hydroxylated (-111) face of monoclinic-phase HfO2 bearing 2.3 terminal and 2.3 bridging OH groups per square nanometer, C atom (in C4FeO4; bonded to O and Fe; one of 4 alike) of the adsorbed product of the step Fe(CO)5 → Fe(CO)4* + CO, 0.76 nm⁻² coverage; r2SCAN on r2SCAN+rVV10 geometries (remark: the product may have lower forms; less sure, as electrons probably drifted into a level that the hole pulls down); final-state Bader charge of C, including the core-hole charge 0.30 e; gain in QTAIM electron population of the adsorbate due to the core hole (exaggerates the charge transfer) 0.20
monoclinic ZrO2 in P21/c, Al on Zr's site next to N on O's site, charge -1, spin 1/2, on the O site with 3 Zr at a mean 2.09 Å, about C1 symmetry, nucleus: O with 3 Zr at 2.04 to 2.17 Å, 2.98 Å from the atom with the most spin; r2SCAN on HSE06 geometries (remark: this charge is never the stable one); nuclear quadrupole coupling constant of ¹⁷O -0.56 MHz; integrated spin magnetization in the atom's Voronoi volume 0.024 electrons
W/o-HfO2/W stack in short circuit ((001)-oriented Pca2_1 film, (110)-oriented metal), 8 cation planes thick, bcc W strained to fit the film, abrupt single-domain model, polarization counted from cubic fluorite, with 1/2 N added for each outermost cation at its top interface, polarized away from the top interface; LDA on r2SCAN+rVV10 geometries (remark: not checked against measurements); through-thickness electric field in the film (positive along P, negative against it) 2.1 MV/cm
SiH2I on Si-terminated tetragonal WSi2(112) with 12.9 preadsorbed O atoms per nm², 1.24 nm² of surface per periodic cell; optB88-vdW//rev-vdW-DF2 (remark: the same calculation in rev-vdW-DF2 missed its lab check on clean surfaces; the surface itself rearranges; an adsorbed state may be short-lived; may include a further rebuilding of the surface); ΔΔE_ads vs. clean surface (positive = weaker binding) 0.44 eV
alpha-quartz GeO2 in P3121, Mg on Ge's site, charge -1, spin 1/2, about C2 symmetry, nucleus: Ge with 4 O at 1.73 to 1.74 Å, 4.43 Å from the atom with the most spin, mean of 2 alike; PBEsol on HSE06 geometries; ⁷³Ge quadrupolar coupling constant 8.38 MHz; integrated spin magnetization in the atom's Voronoi volume 0.000 electrons
bixbyite In2O3, molybdenum on the indium site next to the oxygen self-interstitial, charge 0, spin 1/2, on the In site with 6 O at a mean 2.19 Å, about C1 symmetry, nucleus: Mo with 7 O at 1.80 to 2.38 Å, part of the defect and with the most spin; HSE06 hybrid DFT (remark: transition-metal guests' couplings missed their lab check; the orbital term is left out, and may be large); ⁹⁵Mo principal hyperfine coupling constant of smallest magnitude 54.7 MHz; principal value of A(⁹⁵Mo) second largest in magnitude 62.7 MHz; principal value of A(⁹⁵Mo) largest in magnitude 164 MHz; ⁹⁵Mo isotropic HFCC due to spin polarization of the core electrons 19.4 MHz
amorphous In-Ga-Zn oxide (In:Ga:Zn = 1:3:6), O atom (bonded to 2 Ga and 2 Zn; 2.83 Å from the defect) at interstitial H (charge -1; as H on metal; nearest metals Zn at 1.7 Å, Ga at 1.9 Å, Zn at 2.1 Å, Ga at 2.4 Å and Zn at 2.9 Å); LAK on r2SCAN geometries (remark: such values missed their lab check; a learned potential made the glass; usually not the lowest form at this charge); ¹⁷O C_Q -3.53 MHz
H diffusion along the Σ5 (310)[001] symmetric tilt grain boundary in bcc W; r2SCAN meta-GGA (remark: this method missed its lab check); migration activation energy Em of the H interstitial along [001] 0.36 eV; migration activation energy Em of the H interstitial along [1-30] 0.65 eV
B-Nb2O5 in C2/c, monoclinic, nitrogen on the oxygen site, Wyckoff position 8f, coordinated by 2 Nb at 1.94 Å on average; DD-RSH-CAM (remark: an unsure finite-size correction; this method missed its lab check); (5+/7+) CTL above the VBM 2.20 eV; (5+/7+) CTL below the CBM 2.62 eV
monoclinic As2Se3 in C2/m, monoclinic, interstitial platinum, using elemental reference phases for the atomic chemical potentials; r2SCAN+rVV10 with HSE06 band edges (remark: a lower state may be missing; not checked against measurements); formation energy with the Fermi level at midgap 0.58 eV; thermodynamically stable charge state at EF = E_VBM + Eg/2 0.00 e
Si dangling bond (backed by two Si and one O) with added H near the interface of SiO2 on Si(001) under 1.5% biaxial tension, at a depth of 0.8 Å in the Si from interface 2; HISS (remark: one site in one model; shallow levels aren't counted; a lower structure may be missing); stable charge state throughout the Si band gap 0.00 e
HCOOH* on Br-precovered Mo(321), 6.3 Br nm⁻², 1.11 nm² of surface per periodic cell; RPBE//rev-vdW-DF2 (remark: the same calculation in rev-vdW-DF2 missed its lab check on clean surfaces); adsorbate binding energy (negative = attractive) 0.42 eV; ΔΔE_ads vs. clean surface (positive = weaker binding) 1.49 eV